Computed values

Formula, Space group, Functional, Remark, Result
Ag3CuF6, No. 148, r²SCAN shifted to the HSE06 gap, -, refractive index for 589 nm light polarised normal to the c axis 1.63; index of refraction for c-polarized light (589 nm) 1.25
Sr4CaYCu4Co2O14, No. 12, r²SCAN+U, -, Cu-site Vzz -8.25 ×10²¹ V/m²; electric field gradient asymmetry η at the copper nucleus 0.11; abs(CQ) for Cu 43.9 MHz; max. NQR freq. (Cu) 22.0 MHz; Co-site Vzz 5.30 ×10²¹ V/m²; electric field gradient asymmetry η at the cobalt nucleus 0.74
Ce2Ni2Sn, No. 71, r2SCAN, -, interband contribution to ε2 at 0.5 eV 50; interband contribution to ε2 at 0.75 eV 38; interband contribution to ε2 at 1 eV 36; interband contribution to ε2 at 1.25 eV 32; interband contribution to ε2 at 1.5 eV 26; interband contribution to ε2 at 2 eV 21
Rh, Cmcm, r2SCAN, -, Rh 4d partial density of states at the Fermi level per eV per Rh atom 1.42
TaNb3Ga2, Cmmm, r2SCAN, -, average volume per atom 16.9 Å3/atom
CrFe3Ir4, No. 139, r2SCAN, -, calculated E_gap 0.00 eV
Y6SnSb2Te3, No. 12, r²SCAN+rVV10, -, "ħω_p (intraband, unscreened) 3.87 eV; minimum principal-axis bare plasma energy ħω_p,min 3.75 eV; ħω of the lowest plasmon 15.38 eV; solar-weighted absorptance of an optically thick sample 62 %; luminous transmittance T_lum for a 10 nm thin film 43 %; spectral extent of optical hyperbolicity 0.00 eV"
Tl2MnGeTe4, No. 121, r²SCAN+rVV10, -, energy above the convex hull 0.0 meV per atom; E_coh 3.12 eV/atom; mass density 7.01 g/cm^3; formation energy per atom including spin-orbit coupling -0.300 eV/atom
Zr2RuCu, No. 123, r2SCAN, -, CIELAB lightness L* 78; a* 1; CIE b* 6; C*ab 6
BaPt2B, No. 46, r2SCAN, -, "ħω_p (intraband, unscreened) 3.17 eV; minimum principal-axis bare plasma energy ħω_p,min 2.43 eV; ħω of the lowest plasmon 18.28 eV; quasi-static Q_LSPR (−ε1/ε2) at 633 nm 0.11; solar-weighted absorptance of an optically thick sample 51 %; luminous transmittance T_lum for a 10 nm thin film 38 %"
C9H16Cl2NO8Pr, No. 2, r²SCAN+rVV10, -, N-site Vzz -2.04 ×10²¹ V/m²; electric field gradient asymmetry η at the nitrogen nucleus 0.21; abs(CQ) for N 1.01 MHz; max. NQR freq. (N) 0.810 MHz
Li2SnN2, No. 164, r2SCAN, -, electron DOS effective mass 0.27 m_e; effective density of states for electrons at T = 300 K 3.6e+18 cm⁻³; CB1–CB2 separation 2.33 eV; hole effective mass mp* 0.85 m_e; hole DOS effective mass 5.0 m_e; effective density of states in the valence band at 300 K 2.8e+20 cm⁻³
Cs3NdSb2O6, No. 164, HSE06, 4f levels left out, calculated minimum direct band gap 3.95 eV; calculated E_gap with SO coupling 3.89 eV; calculated spin-orbit-corrected direct band-gap energy 3.90 eV
Ca2Cu2Ga, No. 15, r2SCAN, -, ε1 at 633 nm -10; absorptive part ε2 of the complex permittivity for 633 nm light 13
HfCrIr2, No. 123, r2SCAN, -, Hf 5d orbital occupancy per atom 3.0; band center ε_5d − EF of occupied Hf states -3.37 eV; Cr 3d orbital occupancy per atom 4.8; band center ε_3d − EF of occupied Cr states -2.15 eV; Ir 5d orbital occupancy per atom 8.0; band center ε_5d − EF of occupied Ir states -3.06 eV
CsRbNaBi, No. 164, r²SCAN+rVV10, -, effective mass of conduction electrons within the a–b plane 0.12 m_e; electron effective mass along the c axis 0.18 m_e